DFT results

Q: What does r2SCAN + SOC give for NbN₂F₅ (#44)?
A: The valence spin splitting is 0.00 meV and the conduction spin splitting is 0.00 meV.

Task: estimate the r2SCAN result for Pd₈B₂As (#12).
Answer: reflectance (450 nm) 49 %, reflectance (550 nm) 49 %, reflectance (633 nm) 51 % and reflectance (650 nm) 52 %

Task: estimate the r2SCAN result for RhTi₂C (#166).
Answer: mean interband ε2 from 800 to 2500 nm 36

Task: estimate the r2SCAN+rVV10 result for MnYKS₃ (#63).
Answer: distance to the next valence band of its spin 0.00 eV

Q: What does HSE06 give for Zn₂MnP₂O₈ (#14)?
A: The calculated band gap is 4.43 eV.

Task: estimate the r2SCAN result for AuSbAs₂ (#160).
Answer: absorption of a small sphere in water (400 to 700 nm) 4.5 μm²/μm³ and absorption of a small sphere in water (700 to 1350 nm) 1.1 μm²/μm³

Q: What does r2SCAN give for SnHfPd₂ (#59)?
A: The states at the Fermi level per eV per atom of its element (Pd 4d) is 0.16, the states at the Fermi level per eV per atom of its element (Hf 5d) is 0.61, the states at the Fermi level per eV per atom of its element (Sn 5s) is 0.011 and the states at the Fermi level per eV per atom of its element (Sn 5p) is 0.18.

Q: What does r2SCAN+rVV10 give for Mg₅CaCl₁₂ (#12)?
A: The electron mass within layers is 0.37 m_e, the electron density of states mass is 0.40 m_e, the effective density of conduction states at 300 K is 6.4e+18 per cm³, the distance to the next conduction band is 0.66 eV, the hole mass is 1.6 m_e and the hole mass within layers is 4.9 m_e.

Task: estimate the r2SCAN result for In₆HfSc (#123).
Answer: states at the Fermi level 0.31 per eV per atom

Task: estimate the r2SCAN+rVV10 result for C13H15IO4 (P1).
Answer: nearest neighbours (H–O) 0.98 Å, nearest neighbours (C–H) 1.08 Å, nearest neighbours (C–C) 1.39 Å, nearest neighbours (C–O) 1.40 Å and nearest neighbours (C–I) 2.17 Å

Task: estimate the r2SCAN result for Ru₂WSc (#123).
Answer: states at the Fermi level per eV per atom of its element (Sc 3d) 0.12, states at the Fermi level per eV per atom of its element (W 5d) 1.16 and states at the Fermi level per eV per atom of its element (Ru 4d) 0.72

Task: estimate the r2SCAN+U result for BaFeRuO6 (P312).
Answer: log moment slope with log volume 0.21 and hydrostatic bulk modulus 68.7 GPa

Q: What does HSE06 give for InGeTe3 (P-31m)?
A: The calculated band gap is 1.05 eV.

Q: What does r2SCAN give for LaAu2Ga2Sn (P-3m1)?
A: The electrons per atom (filled shells, La 5d) is 2.3, the band centre from the Fermi level (filled shells, La 5d) is -2.69 eV, the electrons per atom (filled shells, La 4f) is 0.2, the band centre from the Fermi level (filled shells, La 4f) is -1.80 eV, the electrons per atom (filled shells, Au 5d) is 9.6 and the band centre from the Fermi level (filled shells, Au 5d) is -5.11 eV.

Q: What does r2SCAN+rVV10 give for Ga₂CuKCl₈ (#147)?
A: The electron effective mass is 0.50 electron masses.

Q: What does r2SCAN+rVV10 give for (NH4)2TiP4O13 (P-1)?
A: The electron mass (along a) is 9.2 m_e.

Q: What does r2SCAN give for PdAuSe4 (C2/m)?
A: The colour CIELAB (L*) is 88, the colour CIELAB (a*) is -1, the colour CIELAB (b*) is 2 and the colour CIELAB (C*) is 2.

Q: What does r2SCAN+rVV10 give for C15H16FeO2 (P21)?
A: The electrons per atom (filled shells, Fe 3d) is 6.7, the band centre from the valence band top (filled shells, Fe 3d) is -0.58 eV, the electrons per atom (filled shells, H 1s) is 0.7, the band centre from the valence band top (filled shells, H 1s) is -6.55 eV, the electrons per atom (filled shells, C 2p) is 2.8 and the band centre from the valence band top (filled shells, C 2p) is -5.52 eV.

Q: What does r2SCAN give for YMg3Au4 (P4/mmm)?
A: The bulk modulus is 90 GPa.

Task: estimate the r2SCAN result for Al₆Cd₄O₁₂Te (#217).
Answer: elastic constant (C11) 140 GPa, elastic constant (C12) 90.4 GPa and elastic constant (C44) 41.4 GPa

Q: What does r2SCAN give for HfMgY₂O₆ (#146)?
A: The elastic constant (C11) is 283 GPa, the elastic constant (C12) is 132 GPa, the elastic constant (C13) is 74.7 GPa, the elastic constant (C33) is 172 GPa, the elastic constant (C44) is 72.0 GPa and the elastic constant (C14) is 10.5 GPa.

Task: estimate the r2SCAN result for OsLi₅O₅ (#12).
Answer: electrons per atom (filled shells, Os 5d) 5.3, band centre from the valence band top (filled shells, Os 5d) -4.46 eV, electrons per atom (filled shells, O 2p) 5.2 and band centre from the valence band top (filled shells, O 2p) -3.52 eV

Task: estimate the r2SCAN + SOC result for PtSrTeO₆ (#149).
Answer: valence spin splitting 150 meV and conduction spin splitting 93 meV

Task: estimate the r2SCAN+rVV10 result for Ga₂HgTeS₃ (#1).
Answer: field gradient Vzz (Te) -22.3 ×10²¹ V/m² and field gradient's asymmetry (Te) 0.39